First-principles data

Formula  Symmetry  Functional  Remark  ΔH_mix relative to Bi2O2Se (I4/mmm) and Y2O2Se (I4/mmm) [meV atom⁻¹]
YBi3O4Se2  Amm2, No. 38  LDA  doubtful: it includes the strain energy of another functional's geometry  10.24